Calculated properties

FE Hf0.5Zr0.5O2 (orthorhombic, Pca21, (001) orientation) contacted on both sides by HfN(001) electrodes shorted together, 8 cation layers, ordered alloy, rock-salt HfN strained to match the film, abrupt interfaces, single domain, polarization referenced to cubic fluorite | PBEsol on r2SCAN+rVV10 geometries (remark: the same calculation in r2SCAN+rVV10 missed its lab check; includes any change in the interface's bonding) | ΔΦB for electrons (P away from electrode − P toward electrode) 0.93 eV
amorphous InZnO_x (In/Zn = 5/1), O atom (bonded to 3 In; to 4 In without the defect; 2.88 Å from the defect) at an O vacancy holding two H (charge 0; as two H on metals; the missing O was bonded to 2 In and 1 Zn; nearest metals Zn at 2.0 Å, In at 2.2 Å, In at 2.5 Å, Zn at 2.7 Å and In at 3.5 Å) | HSE06 on r2SCAN geometries (remark: such values missed their lab check; a learned potential made the glass; includes a lasting rearrangement of the glass) | ¹⁷O quadrupolar coupling constant C_Q 3.22 MHz
thermal atomic layer deposition of W on W(110) from WOF4 and Si2H6, with WOF4 dosed first, doses: 10 Pa for 2 s then 100 Pa for 10 s, with 5 s purges | a mean-field microkinetic model on optB88-vdW//rev-vdW-DF2 (worse than guessing on published processes) (remark: this model missed its lab check; some by-products' volatility is assumed; saturation is unsure, as dense layers rebuild the surface; self-limited growth) | net W GPC at 300 °C 9.1 atoms/nm² | net W GPC at 400 °C 8.8 atoms/nm²
amorphous InZnO_x (In/Zn = 2/1), O atom (bonded to 4 In; 2.94 Å from the defect) at an O vacancy (charge 0; the missing O was bonded to 4 In; nearest metals In at 2.0 Å, In at 2.0 Å, In at 2.5 Å, In at 2.6 Å and In at 3.3 Å) | r2SCAN (remark: not checked against measurements; a learned potential made the glass; it may ionize in a larger cell; includes a lasting rearrangement of the glass; with the core hole its sign may differ) | initial-state oxygen 1s core-electron binding energy minus its mean value in the film without defects 0.50 eV | defect-induced initial-state shift in the O 1s binding energy of the same atom 0.25 eV
O-adsorbed Nb(110) (θ = 13.0 O/nm², initially adsorbate-free surface), removal of one surface atom as Nb(g), periodic surface cell, 0.92 nm² in area | r2SCAN+rVV10 (remark: not checked against measurements; an upper bound) | E_rem, lowest value among the sites found, any ligands sourced from the surface 6.78 eV
zinc-blende InP (F-43m), Si on In's site next to a vacancy of In, charge -1, spin 1/2, about C1 symmetry, nucleus: In with 4 P at 2.55 to 2.57 Å, 2.56 Å from the atom with the most spin | PBEsol on HSE06 geometries (remark: the isotropic part lacks core polarization) | indium-115 isotropic HFC constant -64.0 MHz | b(¹¹⁵In) (A∥ = a + 2b) -1.24 MHz
aqueous cleavage of the Si-Cl bond of Si(SiH3)3-Cl (a cluster model of silicon after a halogen's etch) by HO2⁻ (keeping its O-O bond), 1 M etchant, 3 more waters treated explicitly, associative channel | LC-ωPBE-D3(BJ)/SMD//B3LYP-D4 (remark: this method missed its lab check; no saddle was found, so a constrained structure stands in for it) | G(TS1) − G(separated reactants) for Si–O formation at 25 °C 19.3 kJ/mol
ZnTe, Ge_Zn center, charge state 0, 1×10²⁰ defects per cm³ | PBEsol (partly with r2SCAN force constants) + T-matrix and Boltzmann transport (remark: the same calculation in r2SCAN missed its lab check; from a small supercell, whose images affect the defect strongly) | mean phonon-defect scattering rate τ⁻¹ at 0.5 THz from the mass perturbation VM alone 0.00034 ns⁻¹ | mean phonon-defect scattering rate τ⁻¹ at 1 THz from the mass perturbation VM alone 0.011 ns⁻¹ | mean phonon-defect scattering rate τ⁻¹ at 1.5 THz from the mass perturbation VM alone 0.21 ns⁻¹ | mean phonon-defect scattering rate τ⁻¹ at 2 THz from the mass perturbation VM alone 0.23 ns⁻¹
amorphous In-Ga-Zn oxide (In:Ga:Zn = 4:2:3), In atom (bonded to 4 O; to 5 O without the defect; 2.67 Å from the defect) at an O vacancy holding one H (charge -1; as H on metal; the missing O was bonded to 3 In and 1 Zn; nearest metals In at 2.0 Å, In at 2.0 Å, Zn at 2.3 Å, In at 2.7 Å and Zn at 3.2 Å) | r2SCAN (remark: such values missed their lab check, which had only other elements; a learned potential made the glass; it may ionize in a larger cell; metals trap two of the electrons, and in HSE06 such forms are almost never as stable as charge +1; the sign means little, as η is near 1) | ¹¹⁵In quadrupolar coupling constant C_Q -106 MHz | EFG asymmetry parameter η 0.99
amorphous In-Ga-Zn oxide (In:Ga:Zn = 2:1:3), In atom (bonded to 6 O; 3.78 Å from the defect) at an O vacancy (charge 0; the missing O was bonded to 1 Ga and 3 Zn; nearest metals Ga at 1.6 Å, Zn at 1.7 Å, Zn at 1.9 Å, Zn at 2.4 Å and Zn at 3.4 Å) | HSE06 on r2SCAN geometries (remark: such values missed their lab check, which had only other elements; a learned potential made the glass) | ¹¹⁵In quadrupolar coupling constant C_Q -344 MHz
NbN (#187), V_Nb–O complex, O uptake from H2O with H2 evolution, at a site bordered by 2 Nb and 4 N, counting the cost of creating the vacancy by moving one Nb to its elemental phase | r2SCAN+rVV10 on rescaled r2SCAN geometries (remark: not checked against measurements) | solution energy without ZPE correction 5.59 eV | solution energy E_sol with r²SCAN ZPE 5.39 eV
O interstitial near the amorphous Al2O3/amorphous InGaZnO4 interface, depth 3.0 Å in a-InGaZnO4 from interface 2, coordination: 1 In + 1 O + 1 Zn (q = 0), 1 Al + 2 In + 1 Zn (q = -2) | HSE06 (remark: one site in one model; a metastable level; the glass itself may hold the carrier; not converged with the cell's size; its depth differs with its charge; this method missed its lab check; includes rebonding) | ΔQ (0/-1) 21.0 amu^½ Å